Simulation summary

We ran HSE06 on a pair made of interstitial H and a substitutional Sc impurity at the Hf site in m-hafnium oxide (charge +1, spin 1/2, about C1 symmetry, nucleus: Hf with 7 O at 2.02 to 2.26 Å, 2.15 Å from the atom with the most spin) and found that its ∫(ρ↑ − ρ↓) dV over the atom's Voronoi cell is -0.013 electrons, its PAW-sphere s spin population of the atom is -0.001 electrons, its p-orbital spin population in the atom's PAW sphere is -0.001 electrons and its integrated d spin density inside the atomic PAW sphere is -0.013 electrons.

We ran HSE06 on a pair made of interstitial F and a substitutional P impurity at the Si site in 4H-silicon carbide in P6<sub>3</sub>mc (4H polytype, charge +1, spin 1/2, on the quasi-cubic site of Si, about C1 symmetry, nucleus: Si with 4 C at 1.86 to 1.90 Å, 1.9 Å from the atom with the most spin) (remark: this charge is never the stable one) and found that its ∫(ρ↑ − ρ↓) dV over the atom's Voronoi cell is 0.000 electrons, its PAW-sphere s spin population of the atom is -0.002 electrons, its p-orbital spin population in the atom's PAW sphere is -0.008 electrons and its integrated d spin density inside the atomic PAW sphere is 0.005 electrons.

We ran DD-PBE0 on HSE06 geometries on Al on Zr's site next to a vacancy of O in monoclinic ZrO2 in P21/c (charge 0, spin 1/2, on the O site with 3 Zr at a mean 2.09 Å, about C1 symmetry, nucleus: Zr with 6 O at 2.04 to 2.29 Å, 3.45 Å from the atom with the most spin) and found that its ∫(ρ↑ − ρ↓) dV over the atom's Voronoi cell is 0.252 electrons.

We ran r2SCAN on HSE06 geometries on a Bi-vacancy complex in silicon (charge -1, spin 1, about C3v symmetry, nucleus: Si with 3 Si at 2.34 Å and 1 Bi at 2.71 Å, 4.51 Å from the atom with the most spin, mean of 3 alike) and found that its ∫(ρ↑ − ρ↓) dV over the atom's Voronoi cell is 0.055 electrons.

We ran PBEsol on HSE06 geometries on a pair made of a vacancy on the Ga sublattice and a substitutional Te impurity at the As site in gallium arsenide (charge -1, spin 1/2, about Cs symmetry, nucleus: Ga with 4 As at 2.44 to 2.49 Å, 5.95 Å from the atom with the most spin, mean of 2 alike) (remark: sensitive to the k-mesh) and found that its ∫(ρ↑ − ρ↓) dV over the atom's Voronoi cell is 0.017 electrons.

When a pair made of a vacancy on the O sublattice and a substitutional Y impurity at the La site in A-lanthanum oxide (charge +1, spin 1/2, on the O site with 6 La at a mean 2.73 Å, about Cs symmetry, nucleus: La with 7 O at 2.35 to 2.78 Å, 6.14 Å from the atom with the most spin, mean of 2 alike) is calculated with r2SCAN on HSE06 geometries, the ∫(ρ↑ − ρ↓) dV over the atom's Voronoi cell is 0.001 electrons.